Calculated properties

Compound, System, Method, Remark, "lg(D / cm² s⁻¹) at 100 °C, Fermi level at E_C, with trapping at charge -1", "lg(D / cm² s⁻¹) at 200 °C, Fermi level at E_C, with trapping at charge -1", "lg(D / cm² s⁻¹) at 300 °C, Fermi level at E_C, with trapping at charge -1", "lg(D / cm² s⁻¹) at 400 °C, Fermi level at E_C, with trapping at charge -1"
interstitial hydrogen in low-density amorphous InGaZnO₄ (5.24 g/cm³), model 5 (168 atoms/cell), HSE06 (relaxed in HSE06) + transition-state theory with r2SCAN prefactors, "a learned potential made the glass; the activation energy is too high, to judge by measurements", -15.8, -12.8, -11.0, -9.7